compound & symmetry & theory & result \\
\hline
Fe4 Y1 Zr1 & F-43m & r2SCAN meta-GGA & optical dielectric constant (real part, 633 nm) -4.8; imaginary part of the dielectric constant at a wavelength of 633 nm 27 \\
Cs6 H4 S1 & Cmcm & r²SCAN+rVV10 & principal EFG component V$_{zz}$ at the S site -2.55 ×10²¹ V/m²; EFG asymmetry parameter η at the S site 0.04; magnitude of the S quadrupole coupling constant 4.29 MHz; highest NQR transition frequency for S 2.14 MHz \\
As1 Cu1 Pd1 & I4mm & r2SCAN meta-GGA & principal EFG component V$_{zz}$ at the Cu site -1.14 ×10²¹ V/m²; EFG asymmetry parameter η at the Cu site 0.00; magnitude of the Cu quadrupole coupling constant 6.05 MHz; highest NQR transition frequency for Cu 3.02 MHz; principal EFG component V$_{zz}$ at the As site -6.17 ×10²¹ V/m²; EFG asymmetry parameter η at the As site 0.00 \\
NiCu6Zn12 & R-3 & r2SCAN meta-GGA & L* 87; a* value -1; color parameter b* 4; CIELAB chroma C* 4 \\
Y2NbNi9 & P4/mmm & r2SCAN meta-GGA & L* 82; a* value 1; color parameter b* -1; CIELAB chroma C* 1 \\
NaV5Se8 & Cm & r2SCAN meta-GGA & magnetization 0.40 T \\
Y5Al2Sb2 & Cmce & r²SCAN+rVV10 & mean Bader atomic volume of yttrium 18.2 Å3; mean Bader atomic volume of aluminum 34.6 Å3; mean Bader atomic volume of antimony 42.7 Å3 \\
Ca2 Ga1 N1 Sn1 & P2$_{1}$/m & r2SCAN meta-GGA & interband threshold energy E$_{ib}$ 1.09 eV; solar-weighted absorptance of an optically thick sample 61 %; visible light transmittance of a 10 nm film 37 %; width of the photon-energy range with hyperbolic dispersion 0.04 eV; absorptive part ε$_{2}$ of the interband dielectric function averaged from 800 to 2500 nm 4.7 \\
As1 Y2 Zn1 & Amm2 & r2SCAN meta-GGA & Bader partial charge averaged over Y sites 1.52 e; Bader partial charge averaged over Zn sites -1.24 e; Bader partial charge averaged over As sites -1.81 e \\
Mn1 Ni1 Se2 & P-4m2 & r²SCAN+rVV10 & magnetic moment at the Ni site -0.82 μB; magnetic moment at the Mn site 3.78 μB; magnetic moment at the Se site -0.11 μB \\
B2 Ir3 & Imma & r2SCAN meta-GGA & formation energy -0.2 eV/atom \\
Ga1 Ir1 V6 & Pm-3 & r2SCAN meta-GGA & mean Bader atomic volume of vanadium 11.3 Å3; mean Bader atomic volume of iridium 22.5 Å3; mean Bader atomic volume of gallium 17.1 Å3 \\
Co1 Hf2 In1 & C2/m & r2SCAN meta-GGA & optical dielectric constant (real part, 633 nm) 0.01; imaginary part of the dielectric constant at a wavelength of 633 nm 19 \\
C$_{9}$H$_{11}$FN$_{2}$O$_{5}$ & P2$_{1}$ & HSE06 hybrid DFT & calculated energy band gap 4.6 eV \\
Cu1 La8 Rh5 & I-4 & r2SCAN meta-GGA & bulk resistivity times mean free path along the axis where the product is largest 96.7 ×10⁻¹⁶ Ω m² \\
Cl6 Ga1 In2 Np1 & R3 & r²SCAN+U & principal EFG component V$_{zz}$ at the Ga site 0.87 ×10²¹ V/m²; EFG asymmetry parameter η at the Ga site 0.00; magnitude of the Ga quadrupole coupling constant 3.58 MHz; highest NQR transition frequency for Ga 1.79 MHz \\